DFT results

compound & symmetry & case & method & result \\
\hline
Ga7AlAs2Sb6 & Pm & - & HSE06 hybrid DFT & calculated direct gap E_g,dir 0.484 eV \\
monoclinic lead cadmium telluride Pb4CdTe5 & C2/m, No. 12 & - & DFT-LDA & calculated direct gap E_g,dir 0.977 eV \\
orthorhombic gallium zirconium oxide Ga2ZrO5 & Cmcm, No. 63 & - & HSE06 hybrid DFT & calculated direct gap E_g,dir 5.315 eV; median energy of optical excitations 10.64 eV \\
monoclinic GeSi7 & Cm, No. 8 & - & GLLB-SC & calculated direct gap E_g,dir 1.307 eV \\
trigonal In4Ga2Se5S & P3m1, No. 156 & at p = 8 GPa & GLLB-SC & calculated direct gap E_g,dir 1.388 eV \\
trigonal Ga7AlTe2Se6 & P3m1, No. 156 & +1% [1-100] uniaxial strain & HSE06+D3(BJ) & calculated direct gap E_g,dir 1.513 eV \\
Cd2Al3GaTe8 & C2 & on the lattice of Mg2Al3GaTe8 & PBEsol0 & calculated direct gap E_g,dir 3.002 eV \\
tetragonal Mg2SnSiAs4 & I-4, No. 82 & +1% biaxial strain parallel to (100) & r2SCAN meta-GGA & calculated direct gap E_g,dir 1.500 eV \\
monoclinic Cd3Zn2STe4 & Cm, No. 8 & at p = 1 GPa & HSE06 hybrid DFT & calculated direct gap E_g,dir 1.648 eV; directional harmonic mean hole mass ⟨1/m_h*⟩⁻¹ 0.262 m_0 \\
marcasite FeTe2 & Pnnm, No. 58 & - & HSE06 hybrid DFT & calculated direct gap E_g,dir 1.440 eV \\
trigonal lead tin selenide Pb5SnSe6 & P-3m1, No. 164 & +1% biaxial strain parallel to (11-20) & r2SCAN meta-GGA & calculated direct gap E_g,dir 0.494 eV \\
tetragonal indium calcium fluoride In2CaF4 & I4/mmm, No. 139 & - & rev-vdW-DF2 & calculated direct gap E_g,dir 2.336 eV \\
triclinic CH3N3O2Se & P-1, No. 2 & ε_biax = +1.6% in the (010) plane, all other strains zero & HISS & calculated direct gap E_g,dir 5.875 eV \\
tetragonal barium hafnium selenide Ba2HfSe4 & I4/mmm, No. 139 & - & HSE06 hybrid DFT & calculated direct gap E_g,dir 1.365 eV \\
Cd2Si2Sb3P & C2 & - & HSE06 hybrid DFT & calculated direct gap E_g,dir 1.122 eV; directional harmonic mean hole mass ⟨1/m_h*⟩⁻¹ 0.150 m_0 \\
tetragonal LaScOSe2 & P4/nmm, No. 129 & - & revPBE0 & calculated direct gap E_g,dir 1.569 eV; median energy of optical excitations 6.612 eV \\